First-principles data

PET-OMat-S+D3(BJ) (machine-learned potential) run on rutile GeO2 (P42/mnm), Ir substituting for Ge, 1 in 8 finished: energy of substitution = 3.46 eV
TASK run on sodium hydroselenide (Ama2, orthorhombic), arsenic atom occupying a selenium lattice site, 1 in 16 finished: cell spin magnetic moment = 0.998 Bohr magnetons, largest local spin magnetic moment μ_spin = 0.415 Bohr magnetons
r²SCAN+SOC run on Mo3IrPt2 (P2/m) (remark: doubtful: it includes the strain energy of another functional's geometry) finished: E_f = -0.36 eV atom⁻¹
TM run on ordered RhAl₀.₅Ga₀.₅ (P2₁, monoclinic) finished: calculated band gap = 0.00 eV
MS0 run on cesium mercury gallium selenide (CsHg₂GaSe₄) (I222, orthorhombic), (1 0 0) surface, 13.3 Å film finished: IP = 5.54 eV
PBEsol run on C14 Laves phase UNi₂, lanthanum atom occupying a uranium lattice site, 1 in 12 (remark: doubtful) finished: D(E) averaged from about 0.4 eV below to about 0.4 eV above EF = 1.747 states/eV per atom, cell spin magnetic moment = 13.45 Bohr magnetons, largest local spin magnetic moment μ_spin = 1.112 Bohr magnetons
PBEsol run on Rb₂CuAuCl₂Br₄ (I4/mmm, tetragonal), sulfur atom occupying a bromine lattice site, 1 in 12 finished: cell spin magnetic moment = 1 Bohr magnetons, largest local spin magnetic moment μ_spin = 0.375 Bohr magnetons
GFN1-xTB (tight binding) run on Ge₅Si₂C (Pm, monoclinic), neutral germanium on the carbon site, 32-atom cell finished: D(E) averaged from about 0.4 eV below to about 0.4 eV above EF = 0.142 states/eV per atom